ωB97M-V/SMD//B3LYP-D4 gives the first intermediate (INT1) of H₂SO₄-promoted hydrolytic Si–N scission in the SiN_x model cluster Si(NH₂)₃-NH₂ in water (3 further explicit waters, etchant at 1 mol/L, its parts already together, associative path; at this point: adduct) a Si-N Wiberg bond order (bond to the leaving group) of 0.45, an intrinsic atomic orbital charge on the central Si of 1.74 e, an intrinsic atomic orbital charge on the leaving N of -0.77 e and a Si-O Wiberg bond order (new bond) of 0.47.
ωB97M-V/SMD//B3LYP-D4 gives the fourth intermediate in the aqueous cleavage of the Si-N bond of Si(NH2)2(OH)-NHSiH3 (a cluster model of silicon nitride) by H2SO4 (3 further explicit waters, etchant at 1 mol/L, its parts already together, associative path; at this point: adduct) a Si-N Wiberg bond order (bond to the leaving group) of 0.56, an intrinsic atomic orbital charge on the central Si of 1.81 e and an intrinsic atomic orbital charge on the leaving N of -0.99 e.
ωB97M-V/SMD//B3LYP-D4 gives the first transition state in the aqueous cleavage of the Si-N bond of Si(NH2)2(OH)-NHSiH3 (a cluster model of silicon nitride) by HF with HCl (3 further explicit waters, etchant at 1 mol/L, its parts already together, associative path; at this point: Si-F forms) a Si-N Wiberg bond order (bond to the leaving group) of 0.87, an intrinsic atomic orbital charge on the central Si of 1.86 e, an intrinsic atomic orbital charge on the leaving N of -1.19 e and a Si-F Wiberg bond order (forming bond) of 0.07.
ωB97M-V/SMD//B3LYP-D4 predicts that the second transition state in the aqueous cleavage of the Si-N bond of SiH(NH2)2-NHSiH3 (a cluster model of hydrogen-rich nitride or polysilazane) by water (helped by H3PO4) (3 further explicit waters, etchant at 1 mol/L, associative path; at this point: 2 H transfers) has a Si-N Wiberg bond order (bond to the leaving group) of 0.80, an intrinsic atomic orbital charge on the central Si of 1.51 e and an intrinsic atomic orbital charge on the leaving N of -1.17 e.
ωB97M-V/SMD//B3LYP-D4 gives the fifth transition state in the aqueous cleavage of the Si-N bond of SiH(NH2)2-NHSiH3 (a cluster model of hydrogen-rich nitride or polysilazane) by H3PO4 (3 further explicit waters, etchant at 1 mol/L, associative path; at this point: Si-N breaks) a Si-N Wiberg bond order (bond to the leaving group) of 0.15, an intrinsic atomic orbital charge on the central Si of 1.54 e and an intrinsic atomic orbital charge on the leaving N of -0.99 e.
ωB97M-V/SMD//B3LYP-D4 predicts that the second intermediate in the aqueous cleavage of the Si-N bond of Si(OSiH3)2(NH2)-NHSiH3 (a cluster model of silicon oxynitride) by water (helped by H3PO4) (3 further explicit waters, etchant at 1 mol/L, associative path; at this point: adduct) has a Si-N Wiberg bond order (bond to the leaving group) of 0.45, an intrinsic atomic orbital charge on the central Si of 1.85 e and an intrinsic atomic orbital charge on the leaving N of -0.93 e.
ωB97M-V/SMD//B3LYP-D4 predicts that intermediate 1 in the scission of the Si-N bond of SiCN (cluster model Si(OH)₃-NHSi(CH₃)₃) by the OH⁻ anion in an aqueous medium (3 further explicit waters, etchant at 1 mol/L, associative path; at this point: adduct) has a Si-N Wiberg bond order (bond to the leaving group) of 0.70, an intrinsic atomic orbital charge on the central Si of 1.81 e and an intrinsic atomic orbital charge on the leaving N of -1.16 e.
ωB97M-V/SMD//B3LYP-D4 gives the first TS along the Si-N cleavage path for attack of H₃PO₄ on the silicon nitride model cluster Si(NH₂)F₂-N(SiH₃)₂ (solvent: water) (3 further explicit waters, etchant at 1 mol/L, associative path; at this point: Si-O forms and H transfer) a Si-N Wiberg bond order (bond to the leaving group) of 0.75, an intrinsic atomic orbital charge on the central Si of 1.90 e, an intrinsic atomic orbital charge on the leaving N of -1.34 e and a Si-O Wiberg bond order (forming bond) of 0.23.
ωB97M-V/SMD//B3LYP-D4 gives the ninth transition state in the aqueous cleavage of the Si-N bond of Si(NH2)3-NHSi(CH3)3 (a cluster model of SiCN) by H3PO4 (3 further explicit waters, etchant at 1 mol/L, associative path; at this point: Si-N breaks) a Si-N Wiberg bond order (bond to the leaving group) of 0.07, an intrinsic atomic orbital charge on the central Si of 1.78 e and an intrinsic atomic orbital charge on the leaving N of -1.01 e.
ωB97M-V/SMD//B3LYP-D4 predicts that the sixth transition state in the aqueous cleavage of the Si-N bond of Si(NH2)2F-NHSiH3 (a cluster model of silicon nitride) by HF2⁻ with NH4⁺ (3 further explicit waters, etchant at 1 mol/L, its parts already together, associative path; at this point: Si-N breaks) has a Si-N Wiberg bond order (bond to the leaving group) of 0.07, an intrinsic atomic orbital charge on the central Si of 1.94 e and an intrinsic atomic orbital charge on the leaving N of -1.02 e.
ωB97M-V/SMD//B3LYP-D4 gives the first intermediate (IM1) of the aqueous Si(CH₃)₂(NH₂)-NHSiH₃ + H₃PO₄ reaction (Si–N cleavage, SiCN cluster model) (3 further explicit waters, etchant at 1 mol/L, associative path; at this point: adduct) a Si-N Wiberg bond order (bond to the leaving group) of 0.76, an intrinsic atomic orbital charge on the central Si of 1.57 e, an intrinsic atomic orbital charge on the leaving N of -1.14 e and a Si-O Wiberg bond order (new bond) of 0.44.
ωB97M-V/SMD//B3LYP-D4 predicts that the second transition state in the aqueous cleavage of the Si-N bond of Si(SiH3)(NH2)2-NHSiH3 (a cluster model of silicon-rich nitride) by water (3 further explicit waters, in pure water, associative path; at this point: H transfer) has a Si-N Wiberg bond order (bond to the leaving group) of 0.50, an intrinsic atomic orbital charge on the central Si of 1.38 e and an intrinsic atomic orbital charge on the leaving N of -1.02 e.